Simulation summary

CuCo3 (space group P-6m2) / DFT-PBEsol (remark: doubtful: the average over energy may be far from the value at the Fermi level itself, and can even change the other way) / D(E) averaged from about 0.2 eV below to about 0.2 eV above E_F 0.986 states/eV per atom
RhPtNiGa (space group F-43m), +2.25% biaxial strain in the (110) plane / DFT-PBEsol / D(E) averaged from about 0.2 eV below to about 0.2 eV above E_F 1.159 states/eV per atom / Fermi velocity averaged over the Fermi surface 1.868 10⁵ m/s / spin polarization around the Fermi energy -65.47 % / highest spin moment of any atom 0.586 μB / MCA energy (positive for easy-axis anisotropy) 0.019 meV atom⁻¹ / magnetocrystalline anisotropy energy per unit volume (positive values favor an easy axis) 0.224 MJ/m³
Pd2Co3Pt2Ni (space group I-4m2), -0.75% biaxial strain in the (100) plane / DFT-PBEsol (remark: doubtful: the cells may differ in a second way, such as a distortion that only some of them made, so their differences needn't come from the stated change) / D(E) averaged from about 0.2 eV below to about 0.2 eV above E_F 1.175 states/eV per atom
Li7Ag2 (space group P-31m) / DFT-HSE06 / D(E) averaged from about 0.2 eV below to about 0.2 eV above E_F 0.315 states/eV per atom / Voigt–Reuss–Hill shear modulus 8.61 GPa / VRH Young's modulus 22.94 GPa / stiffness matrix element C11 40.26 GPa / stiffness matrix element C12 19.76 GPa / stiffness matrix element C13 10.42 GPa
In2GaSbAs4 (space group I-42m) / r2SCAN+SOC / D(E) averaged from about 0.2 eV below to about 0.2 eV above E_F 0.235 states/eV per atom
PtNi2CuCo4 (space group P4mm) / DFT-HSE06 (remark: doubtful: the cell isn't fully relaxed) / D(E) averaged from about 0.2 eV below to about 0.2 eV above E_F 0.378 states/eV per atom / spin polarization around the Fermi energy -43.56 % / highest spin moment of any atom 2.335 μB
Pd3Au2Ga2 (space group C2/m), -2% uniaxial strain along [001] / vdW-DF2 (remark: doubtful: the cells may differ in a second way, such as a distortion that only some of them made, so their differences needn't come from the stated change) / D(E) averaged from about 0.2 eV below to about 0.2 eV above E_F 0.345 states/eV per atom
Sn2ZrS4Te2 (space group P-3m1) / rev-vdW-DF2 / D(E) averaged from about 0.2 eV below to about 0.2 eV above E_F 0.386 states/eV per atom